At the r2SCAN+rVV10 level, the reaction Si-O + HBr → Si-Br + H-O of one molecule with one Si-O bond in phosphosilicate glass with one P to eight Si (modelled as Si32P4O74) (at one 1.63 Å bond picked for a low transition state, with the attacked Si bonded to 4 O, and the leaving O to 2 Si at an angle of 127° to the bond, before the molecule comes) (remark: the glass is a bond-switching model) shows a q_Bader(attacked Si) of 3.27 e and a leaving O Bader charge of -1.62 e. At the B2GP-PLYP-D3(BJ)//ωB97X-D3(BJ) level, the gas-phase dissociation ZnEt(OSiMe3) → Zn(OSiMe3) + C2H5 (remark: not checked against measurements) shows a BDE at 0 K of 2.94 eV. At the RPBE//rev-vdW-DF2 level, CH2N* dissociation to CH2* + N* over Si-terminated TiSi(210) (lattice constants b < c < a) (remark: not checked against measurements) shows a reaction energy with each species adsorbed separately of -0.28 eV. At the r2SCAN ΔSCF on r2SCAN+rVV10 geometries level, an N atom (in C11H24HfN3; bonded to H, 2 C and Hf; donating an H bond to O) of reacted HfCp(NMe2)3 (turned into C11H24HfN3 (with H from the slab, on O)) on hydroxylated monoclinic ZrO2(-111) surface (4.5 bridging OH/nm²) (θ = 0.75 nm⁻²) (remark: not checked against measurements; other products may be lower) shows a XPS N 1s chemical shift referenced to N bonded to 2 C and one Hf in gaseous tris(dimethylamido)cyclopentadienylhafnium of 0.98 eV, a ΔBE_initial(N 1s) vs. N bonded to 2 C and Hf in HfCp(NMe2)3(g) of 1.46 eV and a ΔBE_final(N 1s) (screening term, vs N bonded to 2 C and Hf in gas-phase HfCp(NMe2)3) of -0.48 eV. At the r2SCAN meta-GGA level, a Zn atom (bonded to 4 O; 2.38 Å from the defect) at interstitial H (charge -1; as a hydroxyl; nearest metals Zn at 2.4 Å, Zn at 2.5 Å, Zn at 2.6 Å, Zn at 2.6 Å and Zn at 2.7 Å) in amorphous indium zinc oxide with an atomic In:Zn ratio of 1:3 (remark: not checked against measurements; a learned potential made the glass; it may ionize in a larger cell; metals trap two of the electrons, and in HSE06 such forms are almost never as stable as charge +1; without the cell's charged background, about 0.2 eV higher per unit of positive charge; with the core hole its sign may differ) shows an initial-state ΔBE(Zn 1s) vs. the Zn mean in the defect-free film of 0.12 eV and a Zn 1s binding energy shift without final-state effects, relative to the same atom in the absence of the defect of 0.07 eV. According to harmonic transition-state theory on RPBE//rev-vdW-DF2, Mo(OH)Cl3* dissociation into MoCl3* and OH* on Mo(110) (remark: the path may rise further; only an estimate, as no saddle converged; further bonds break past the saddle) has a log10 of the forward rate constant in s⁻¹ at 200 °C of 10.1, a log10 of the forward rate constant in s⁻¹ at 300 °C of 10.7, a log10 of the forward rate constant in s⁻¹ at 400 °C of 11.1 and a log10 of the reverse rate constant in s⁻¹ at 300 °C, per site at unit coverages of 13.1. According to HSE06 on r2SCAN geometries, an In atom (neighbours O at 2.01, 2.04, 2.16, 2.17 and 2.38 Å; nearest metal Ga at 3.00 Å; 2.17 Å from the defect) at an O vacancy (charge +1; the missing O was bonded to 1 In and 2 Ga; nearest metals Ga at 1.8 Å, Ga at 1.9 Å, In at 2.2 Å, Ga at 3.0 Å and Ga at 3.2 Å) in amorphous phase of In-Ga-Zn-O with 1:4:1 cation stoichiometry (remark: a learned potential made the glass; this form is never the stable one in HSE06) has a s-like net spin within the atom's PAW radius of 0.006 electrons, a p-electron spin moment of the atom within its PAW sphere of 0.005 electrons and a d component of the site-projected spin magnetisation (PAW sphere) of 0.004 electrons. At the r2SCAN+rVV10 level, a shorted capacitor of polar (Pca21) Hf0.5Zr0.5O2 (001) between Cu(111) electrodes (8 cation planes thick, ordered alloy, fcc Cu strained to fit the film, abrupt single-domain model, polarization counted from cubic fluorite) (remark: this method missed its lab check; includes any change in the interface's bonding) shows a ΔΦB for electrons (P away from electrode − P toward electrode) of -0.47 eV, an electron barrier for polarization away from the electrode minus that for polarization toward it, with the difference scaled to a thick film of -0.40 eV and a λ_eff of the electrode/film interface of -0.033 Å.